Simulation summary

[DFT (PBE)] O5Ta2 in I4/mmm, no. 139 (remark: doubtful: it includes the strain energy of another functional's geometry): ΔE relative to Pmm2 = 71.97 meV atom⁻¹
[DFT (PBE)] BaO6SrZr2 in P4/mmm, no. 123: ΔE relative to Pmm2 = 0.60 meV atom⁻¹
[MACE-MPA-0 (machine-learned potential)] Pb2SnTiO6 in Fm-3m: ΔE relative to Pmm2 = 25.11 meV atom⁻¹
[MACE-MPA-0 (machine-learned potential)] S5Ta2 in Pmmn, no. 59 (remark: doubtful: it relaxed to a cell whose proportions differ from the given one's by over 8%): ΔE relative to Pmm2 = -90.61 meV atom⁻¹
[AM05] Sr2ZrTiO6 in P4mm: ΔE relative to Pmm2 = 3.38 meV atom⁻¹
[MACE-MPA-0+D3(BJ) (machine-learned potential)] Ba2O6TiZr in Fm-3m, no. 225: ΔE relative to Pmm2 = -10.45 meV atom⁻¹
[SCAN] O6Pb2TiZr in P4mm, no. 99 (remark: doubtful: it includes the strain energy of another functional's geometry): ΔE relative to Pmm2 = -9.28 meV atom⁻¹
[SevenNet-l3i5 (machine-learned potential)] Sn2ZrTiO6 in P4mm: ΔE relative to Pmm2 = -5.89 meV atom⁻¹
[DFT (r2SCAN)] AlCo in Pmm2, no. 25, started as Pm (remark: doubtful: it includes the strain energy of another functional's geometry): ΔE relative to Pmm2 = -0.69 meV atom⁻¹
[EAM (force field)] MoTi in Cmmm, no. 65 (remark: doubtful: it relaxed to a cell whose proportions differ from the given one's by over 8%): ΔE relative to Pmm2 = -4.40 meV atom⁻¹
[GFN1-xTB (tight binding)] Pb4SSe3 in Pmm2, started as Pm: ΔE relative to Pmm2 = 0.00 meV atom⁻¹
[DFT (PBE)] MgO2Zn in R-3m, no. 166 (remark: doubtful: it includes the strain energy of another functional's geometry): ΔE relative to Pmm2 = 25.42 meV atom⁻¹